Computed values

## monoclinic Cu2SiS3, point defect Cu(i)
r2SCAN with HSE06 band edges results
full width at half maximum of the emission band at 300 K for hole capture at charge -1: 0.33 eV

## Zn4P6N12S in I-43m, no. 217, point defect v(S)
r2SCAN with HSE06 band edges results
remark: further charges may be stable
full width at half maximum of the emission band at 300 K for hole capture at charge +1: 0.69 eV

## ZrSnF6 in P2/c, no. 13, point defect S(F), at (x, y, z) = (0.24, 0.31, 0.42), Wyckoff 4g
r2SCAN+rVV10 with HSE06 band edges results
remark: further charges may be stable
PL band width W(300 K) for electron capture by the 0 state: 0.69 eV

## MgGeAs2 in I-42d, Sb on Ge's site
DD-RSH-CAM results
full width at half maximum of the emission band at 300 K for hole capture at charge 0: 0.30 eV